| Formula | Space group | System | measured | Theory | Remark | Result |
|---|---|---|---|---|---|---|
| monoclinic Br4I2K2Ti(001) | C2/m, monoclinic | 6.2 Å thick film | - | DFT-r2SCAN | - | E_surf 0.1 J/m² |
| Sc4Au2CuGa | R-3m | - | - | DFT-HSE06 | doubtful: it includes the strain energy of another functional's geometry | formation energy per atom -0.7 eV atom⁻¹ |
| tetragonal Ge3Si | I-42d, tetragonal | neutral Si vacancy, supercell of 64 atoms | - | DFT-HSE06 | - | calculated maximum gap around the Fermi energy 0.440 eV |
| orthorhombic BrClCs4N6 | Cmmm, orthorhombic | - | - | PET-MAD-S 1.6 (machine-learned potential) | - | B_0 17 GPa |
| RbSrCl3 | P4/mbm | - | - | DFT-r2SCAN | - | cell volume per atom 34 Å³/atom |
| tetragonal Ag2InY3 | P4/mmm, tetragonal | - | - | PET-OMAD-S (machine-learned potential) | - | formation energy per atom -0.4 eV atom⁻¹ |
| orthorhombic Sc4SeTe | Cmcm, orthorhombic | - | - | DFT-HSE06 | - | formation energy per atom -0.9 eV atom⁻¹ |
| Y6S3Te2Se4 | P1 | - | - | rev-vdW-DF2 | doubtful | conduction-band effective mass 0.66 m_e |
| cubic IrRhSiZn | F-43m, cubic | - | - | OFR2 | - | density of states N(E) averaged over approximately E_F ± 0.4 eV 0.462 states/eV per atom |
| Sc3Zr | C2/m | Nb substituting for Sc (site 1 of 3), 1 in 24 | - | r²SCAN+SOC | - | density of states N(E) averaged over approximately E_F ± 0.4 eV 1.437 states/eV per atom |
| Cu2ZnSiSSe3 | Cm | (010) surface, 11.5 Å film | - | DFT (LDA) | - | calculated band gap 1.0 eV |
| tetragonal AlGaSe4Tl2 | I-42m, tetragonal | - | - | r²SCAN+rVV10 | - | Debye temperature Θ_D from the average sound velocity 181.9 K |
| scheelite-type BaMoO4 | I41/a | - | a = 5.56, c = 12.76 Å (scheelite) | DFT-HSE06 | - | a 5.621 angstrom; c lattice constant 12.81 angstrom |
| tetragonal AgAuTa | P4/nmm, tetragonal | - | - | DFT-r2SCAN | - | a 2.856 angstrom; c lattice constant 12.83 angstrom; theoretical density 15.42 g/cm^3; ⟨d_NN⟩ 2.856 angstrom; closest atom–atom distance 2.856 angstrom |
| MoRu | C2 | (100) surface, 3.5 Å film | - | vdW-DF-cx | - | workfunction 4.0 eV |
| Mg8LaSb6 | R-3 | As substituting for Sb, 1 in 12 | - | DFT-r2SCAN | - | substitutional energy -0.5 eV |